Computed values

With TASK, we obtain for substitutional nitrogen (N_O) near the interface in an amorphous SiO2-on-InGaZnO4 stack, both layers amorphous (6.5 Å into the amorphous InGaZnO4 from interface 1) (remark: one site in one model; a metastable level in HSE06; the glass itself may hold the carrier; includes a wider rearrangement of the stack; its depth differs with its charge; the same calculation in HSE06 missed its lab check) a (+2/+1) charge transition level above the VBM of amorphous InGaZnO4 of 1.54 eV and a (+1/0) charge transition level above the VBM of amorphous InGaZnO4 of 0.87 eV.